PET-OMat-S (machine-learned potential) gives ordered In0.8Ga0.2P in #44 (+1.5% uniaxial strain along [001]) an E_strain of 1.060 meV/atom and a tension-positive uniaxial stress of 0.924 GPa.
MACE-MPA-0 (machine-learned potential) gives ordered InTe0.5S0.5 in #69 (+1% biaxial strain in the (001) plane, other dimensions held) an E_strain of 1.273 meV/atom and a direction-averaged in-plane stress σip (positive for tension) of 0.639 GPa.
PET-OMAD-S (machine-learned potential) gives ordered Sc0.5Al0.5N in #156 (-3% biaxial strain in the (0001) plane) an E_strain of 16.45 meV/atom and a direction-averaged in-plane stress σip (positive for tension) of -7.671 GPa.
MACE-MPA-0 (machine-learned potential) predicts that ordered Sn0.5625Si0.4375 in #35 (+1.6% biaxial strain in the (001) plane) has an E_strain of 2.903 meV/atom and a direction-averaged in-plane stress σip (positive for tension) of 1.012 GPa.
DFT-PBE gives TaNbO5 in P2/m (+2.25% biaxial strain in the (001) plane) an E_strain of 2.394 meV/atom and a direction-averaged in-plane stress σip (positive for tension) of 1.155 GPa.
rigid-ion Morse (force field) gives rutile stannic oxide (+0.8% uniaxial strain along [001]) an E_strain of 0.822 meV/atom and a tension-positive uniaxial stress of 2.753 GPa.
DFT-PBE gives an atomically thin sheet of Sn2Pb2I7Br (+1% biaxial strain in its plane) an E_strain of 0.600 meV/atom and an average in-plane stress (tensile positive) of 0.183 N/m.
SevenNet-l3i5 (machine-learned potential) gives AgCo in #156 (-1.5% biaxial strain in the (0001) plane) an E_strain of 5.694 meV/atom and a direction-averaged in-plane stress σip (positive for tension) of -4.393 GPa.